Formula, Symmetry, Theory, Net moment [μB per atom], experiment
Ni9FeNb2, "P4/mmm, #123", r²SCAN, 0.40, -
UHgNaBr6, "P-31c, #163", r2SCAN+rVV10, 0.00, -
PuBa5N4F2, "Amm2, #38", r²SCAN, 0.33, -
BiAg3F8, "P2, #3", r²SCAN, 0.17, -
ZrCrSc2S6, "R3, #146", r²SCAN, 0.40, -
PuCeO5, "C2/c, #15", r2SCAN+U, 0.29, -
BiTi3, "Pm-3n, #223", r²SCAN, 0.66, -
PaMgI6, "C2/m, #12", r2SCAN+rVV10, 0.12, -
Ti2Co2Rh2ZnAl, P-4m2, r²SCAN, 0.00, -
Sc13Zr3, Amm2, r²SCAN, 0.43, -
PaHBrCl, "R3m, #160", r2SCAN+rVV10, 0.50, -
V4Sc2Ge3C3, "C2/c, #15", r²SCAN, 0.00, -
La3CSb, "P6_3/mmc, #194", r2SCAN+rVV10, 0.18, -
NaLi3Fe2Ti2P6O24, "R3, #146", r2SCAN+U, 0.00, -
Ag5F8, "C2/m, #12", r²SCAN, 0.08, -
Co2Ni3, C2/m, r²SCAN, 1.16, -
PdGd2RaO5, "P4/mbm, #127", r²SCAN, 0.00, -
K2Na(O2)4, P-1, r²SCAN, 0.45, -
Mo3Ca2O8, "P-1, #2", r2SCAN+U, 0.15, -
In3Zr2Sc, "Cmmm, #65", r²SCAN, 0.00, -
ZrPuRb2Se4, "P2/m, #10", r2SCAN+rVV10, 0.00, -
MnTi10Sb5, "I422, #97", r²SCAN, 0.00, -
Al2AgBa, "R-3m, #166", r²SCAN, 0.18, -
CrRb3Cl6, "R-3c, #167", r2SCAN+U+rVV10, 0.30, -
alpha-NpNa2O4, -, r²SCAN, 0.00, -
CoFeAlO4, P4122, r2SCAN+U, 0.29, "CoFeAlO4 (spinel, Fd-3m): saturation moment per atom 0.133 μB (0 K)"
MnTl3Li3Cl8, "R-3m, #166", r2SCAN+U+rVV10, 0.00, -
Pd2MnSc, "P4/mmm, #123", r²SCAN, 0.00, -
Zr2Mn3Ga, P63/mmc, r²SCAN, 0.00, -
GaCu4Ni4, "I4/mmm, #139", r²SCAN, 0.00, -
GdKP4O12, "C2/c, #15", r²SCAN, 0.39, -
VAlCsF6, "Imma, #74", r2SCAN+U, 0.33, -